## Mg2CdZnSe4 [Cm], neutral Cd interstitial, 32-atom cell, from the pure elements
SevenNet-0 (machine-learned potential) results
defect formation energy: 1.7 eV

## Cs<sub>2</sub>GeAs<sub>2</sub> [#72], neutral Ge-on-As antisite (GeAs), 30-atom cell, chemical potentials of the pure elements
r²SCAN results
defect formation energy: 1.3 eV

## Ta3MoS6Se2 [Imm2], neutral Se interstitial, 24-atom cell, from the pure elements
r2SCAN+D3(BJ) results
defect formation energy: 2.0 eV

## W<sub>3</sub>TaSSe<sub>7</sub> [#6], neutral missing Se atom (VSe) (site 1 of 7), 24-atom cell, chemical potentials of the pure elements
rev-vdW-DF2 results
remark: doubtful: it includes the strain energy of another functional's geometry
defect formation energy: 3.2 eV